triclinic C15H17ClN2O (P-1) was studied in r2SCAN+rVV10, where its elastic constant (C24) equals 2.3 GPa, its elastic constant (C25) equals -0.5 GPa, its elastic constant (C26) equals -1.6 GPa, its elastic constant (C34) equals 0.1 GPa, its elastic constant (C35) equals 2.3 GPa and its elastic constant (C36) equals -0.8 GPa.

Within r2SCAN+SOC, triclinic C32H34N4O6 (P-1) is found to have a valence spin splitting of 0.00 meV, a valence spin splitting coefficient α of 0.00 eV Å, a conduction spin splitting of 0.00 meV and a conduction spin splitting coefficient α of 0.00 eV Å.

Within r2SCAN+rVV10, ZnSnAs2 (P-4m2) is found to have an electron density of states mass of 0.028 m_e, an effective density of conduction states at 300 K of 1.2e+17 per cm³, a distance to the next conduction band of 1.23 eV, a hole mass of 0.30 m_e, a hole density of states mass of 0.70 m_e and an effective density of valence states at 300 K of 1.5e+19 per cm³. Experiment gives ZnSnAs2 (I-42d) a hole mass of 0.35 m_e.

tetragonal AgF6PdPt (P42nm) was studied in r²SCAN, where its electrons per atom (filled shells, F 2p) equals 5.6 and its band centre from the valence band top (filled shells, F 2p) equals -5.88 eV.

Within HSE, rhombohedral B2O6TlY (R-3) is found to have a calculated band gap of 3.94 eV.

orthorhombic AgAu2Y (Pmmn) was studied in r²SCAN, where its mean Bader basin volume (Y) equals 14.2 Å³, its mean Bader basin volume (Ag) equals 18.7 Å³ and its mean Bader basin volume (Au) equals 23.6 Å³.

YInSe3 (P21/m) was studied in r2SCAN+rVV10, where its electron mass (along b) equals 0.37 m_e, its electron mass (at 2° from a) equals 0.42 m_e and its electron mass (at 2° from the normal to the ab plane) equals 2.8 m_e.

orthorhombic CuRhZn3 (Cmcm) was studied in r²SCAN, where its states at the Fermi level per eV per atom of its element (Rh 4d) equals 0.38, its states at the Fermi level per eV per atom of its element (Cu 3d) equals 0.066 and its states at the Fermi level per eV per atom of its element (Zn 3d) equals 0.008.